DFT results

Ga3AlTeSe3 [P3m1, No. 156], neutral vacant Al site (next to 1 Ga and 3 Te), 64-atom simulation cell, with respect to the elemental phases by rVV10 -> formation enthalpy 1.88 eV
FePt3 [P4/mmm, No. 123], Co incorporated on the Pt sublattice (site 2 of 2), 1 in every 24 substituted by DFT (PBEsol) -> average DOS within approximately ±0.4 eV of the Fermi level 0.926 states/eV per atom, spin polarization near E_F 0.43 %, largest local magnetic moment (spin contribution) 3.295 μ_B
HfTa2Mn3 [P4/mmm], (110) surface, 4.3 Å film by DFT (PBEsol) -> surface energy γ 2.72 J/m2
(100) Au2Ag surface [Pnma, No. 62], film thickness 5.8 Å by vdW-DF-C09 (remark: doubtful: the k-mesh, or the interpolation on it, may be too coarse) -> work function 4.72 eV
(11-20) NbPtCu surface [P-6m2, No. 187], film thickness 10.8 Å by DFT-LDA -> work function 4.68 eV
Rb4Ag2PAs [Amm2, No. 38] by DFT (PBEsol) -> volume per atom 31.1 Å^3/atom
Cr3GaC [Cmcm, No. 63], neutral N in an interstitial position, cell size N_atoms = 30 by DFT (PBEsol) (remark: doubtful) -> net spin magnetisation per cell 0.034 μ_B, largest local magnetic moment (spin contribution) 0.091 μ_B
InGa [Cmmm, No. 65] by HISS (remark: doubtful: it includes the strain energy of another functional's geometry) -> ΔH_mix from the I4/mmm end members In and Ga 34.71 meV per atom
Co2Ni3As2, (010) film, about 11 Å thick (on the ordered crystal's own axes), with Mn for the outermost Co by N12 -> magnetic moment 0.46 μ_B/atom
V3Cr2Al2 [R-3m, No. 166] by DFT (PBEsol) -> transverse elastic wave velocity in the polycrystal 3.691 km s⁻¹, θ_D from elastic constants 522.1 K
YCuSi [P63/mmc] by r²SCAN+D3(BJ)-ATM -> average DOS within approximately ±0.4 eV of the Fermi level 0.403 states/eV per atom
TiPt5 [Cmmm] by r2SCAN meta-GGA -> lattice parameter a 3.879 Å, b-axis lattice constant 11.81 Å, unit-cell parameter c 3.967 Å, crystallographic density D_x 18.70 g/cc, average nearest-neighbor distance 2.718 Å, separation of the closest pair of atoms 2.695 Å
tetragonal perovskite KNbO3, Ni incorporated on the Nb sublattice, 25% Ni doping by rVV10+U (remark: doubtful: the moment doesn't fit the electron count, so bands are partly filled on this k-mesh) -> net spin magnetisation per cell 2.08 μ_B, largest local magnetic moment (spin contribution) 1.246 μ_B
chalcopyrite CuBSe2, Pd incorporated on the Cu sublattice, 25% Pd doping by HSE06 hybrid DFT -> calculated occupied-unoccupied gap 0.817 eV, net spin magnetisation per cell 1 μ_B, largest local magnetic moment (spin contribution) 0.541 μ_B
(100) Ag3AsS4 surface [I-42m, No. 121], film thickness 8.4 Å by r2SCAN meta-GGA -> EA 5.02 eV
CaPt2AuO6 [C2/m, No. 12], F incorporated on the O sublattice (3-fold site), 1 in every 18 substituted by SevenNet-0 (machine-learned potential) -> substitution energy E_sub -0.58 eV
(010) TiTaNi2Si2 surface [Amm2, No. 38], film thickness 5.9 Å by r2SCAN meta-GGA -> average nearest-neighbor distance 2.410 Å, film thickness t from the outermost nuclear positions 4.202 Å, separation of the closest pair of atoms 2.290 Å
ScTi2Ir9 [P4/mmm, No. 123] by r2SCAN meta-GGA -> lattice parameter a 3.873 Å, unit-cell parameter c 11.62 Å
SbAs2Se6 [C2/c] by DFT (PBEsol) -> lattice parameter a 13.76 Å, b-axis lattice constant 10.39 Å, unit-cell parameter c 6.867 Å
PdAu3 [P63/mmc] by r²SCAN+SOC -> calculated band gap E_g 0.00 eV
V4Mo2MnFe [Pmm2, No. 25] by HSE06 hybrid DFT -> transverse elastic wave velocity in the polycrystal 3.763 km s⁻¹, θ_D from elastic constants 534.7 K
V3S2, Ti substituting for V (13-fold site) in a sheet, 16.7% Ti by HSE06 hybrid DFT (remark: doubtful) -> work function 4.23 eV
Ca2CrTaO6 [C2/m], Ni substituting for Cr, 1 in 4 by DFT (PBEsol) (remark: not the ground state) -> substitution energy E_sub 3.22 eV
Ag6TaNbS8 [P-4m2, No. 115], neutral vacant Ag site (site 2 of 3), 32-atom simulation cell, with respect to the elemental phases by r²SCAN+D3(BJ)-ATM (remark: doubtful: it includes the strain energy of another functional's geometry) -> formation enthalpy 1.11 eV
Mg14InSn [P4/mmm, No. 123] by WC -> average DOS within approximately ±0.4 eV of the Fermi level 0.409 states/eV per atom
IrN2 [P21/c], Cr substituting for Ir, 1 in 16 by vdW-DF (remark: doubtful: the moment doesn't fit the electron count, so bands are partly filled on this k-mesh) -> calculated widest gap in the density of states around E_F 0.264 eV, calculated occupied-unoccupied gap 0.000 eV
Al6NP4As [Pm, No. 6], Te incorporated on the P sublattice (site 4 of 4), 1 in every 8 substituted by HSE06 hybrid DFT -> calculated widest gap in the density of states around E_F 0.513 eV, calculated occupied-unoccupied gap 0.000 eV
Cu4Zn8Sn [C2/m, No. 12] by HSE06 hybrid DFT -> average DOS within approximately ±0.4 eV of the Fermi level 0.250 states/eV per atom
Sr4HfCoO8 [Cmmm, No. 65], neutral interstitial O, cell size N_atoms = 28 by vdW-DF-C09 -> net spin magnetisation per cell 2 μ_B, largest local magnetic moment (spin contribution) 0.706 μ_B
WTa2Ru5 [Fmm2] by rev-vdW-DF2 (remark: doubtful: it includes the strain energy of another functional's geometry) -> formation energy per atom -0.14 eV atom⁻¹
(100) BaAlSiF surface [P4/nmm, No. 129], film thickness 4.2 Å by r2SCAN meta-GGA -> ionization energy 3.82 eV
Au3InSb2 [I4/mmm, No. 139] by r²SCAN+D3(BJ) -> volume per atom 22.7 Å^3/atom